Within r²SCAN ΔSCF on r²SCAN+rVV10 geometries, a surface O atom (bonded to 3 Hf, and to Hf of the adsorbate; 1.3 Å below the adsorbate-free surface's top heavy atom) beside the adsorbed product of the step O-Hf(OtBu)3* + H2O → O-Hf(OH)(OtBu)2* + tBuOH (earlier: Hf(OtBu)4 binds at O-H and loses OtBu as tBuOH) on hydroxylated (-111) surface of monoclinic HfO2 with 2.3 terminal and 2.3 bridging OH groups per nm² (adsorbed at an areal density of 0.76/nm²) (remark: its lab check passed, but had no case like this; the product may have lower forms) is found to have an O 1s binding energy (referenced to the vacuum level of the adsorbate-free surface, calibrated to one measured line) of 535.32 eV, an O 1s CLS relative to the substrate component of 0.12 eV, an initial-state part of BE(O 1s) − BE(substrate O 1s) of 0.02 eV and a core-hole screening contribution to the O 1s BE shift relative to the substrate signal of 0.10 eV.

Within r²SCAN ΔSCF on r²SCAN+rVV10 geometries, a surface O atom (bonded to Si, and to Ru of the adsorbate; 0.4 Å below the adsorbate-free surface's top heavy atom) beside the adsorbed product of the step O-Ru(EtCp)* + H2O + H2O → O-Ru(OH)* + EtCpH + H2O (earlier: Ru(EtCp)(dmpd) binds at O-H and loses dmpd as Hdmpd; dmpd = 2,4-dimethylpentadienyl) on hydroxylated α-cristobalite SiO2(101) (single silanols, 4.9 OH/nm²) (adsorbed at an areal density of 0.61/nm²) (remark: its lab check passed, but had no case like this; the product may have lower forms) is found to have an O 1s binding energy (referenced to the vacuum level of the adsorbate-free surface, calibrated to one measured line) of 536.94 eV, an O 1s CLS relative to the substrate component of -1.03 eV, an initial-state part of BE(O 1s) − BE(substrate O 1s) of -0.19 eV and a core-hole screening contribution to the O 1s BE shift relative to the substrate signal of -0.84 eV.

A surface O atom (bonded to 3 Zr, and to Zr of the adsorbate; 1.9 Å below the adsorbate-free surface's top heavy atom) beside the adsorbed product of the step O-H* + (O)2Zr(NMe2)2* → (O)3Zr(NMe2)* + HNMe2 (earlier: Zr(NMe2)4 binds at O-H and loses NMe2 as HNMe2, then the grafted group loses NMe2 as HNMe2 to another O-H) on hydroxylated m-ZrO2(-111) at a bridging OH coverage of 4.5 nm⁻² (adsorbed at an areal density of 0.75/nm²) was studied in HSE06 ΔSCF on r²SCAN+rVV10 geometries (remark: its lab check passed, but had no case like this; the product may have lower forms), where its O 1s binding energy (referenced to the vacuum level of the adsorbate-free surface, calibrated to one measured line) equals 534.09 eV and its O 1s CLS relative to the substrate component equals -0.54 eV.

A surface O atom (bonded to Ti, and to Ti of the adsorbate; accepting an H bond from O; level with the adsorbate-free surface's top heavy atom; one of 2 alike) beside the adsorbed product of the step O-H* + O-Ti(C5Me5)(OMe)2* → (O)2Ti(C5Me5)(OMe)* + MeOH (earlier: Ti(C5Me5)(OMe)3 binds at O-H and loses OMe as MeOH) on surface-hydroxylated anatase TiO2(001) (4.7 OH_t/nm²) (adsorbed at an areal density of 0.78/nm²) was studied in HSE06 ΔSCF on r²SCAN+rVV10 geometries (remark: its lab check passed, but had no case like this; the real surface's full reconstruction is left out; the product may have lower forms), where its O 1s binding energy (referenced to the vacuum level of the adsorbate-free surface, calibrated to one measured line) equals 535.71 eV and its O 1s CLS relative to the substrate component equals -0.05 eV.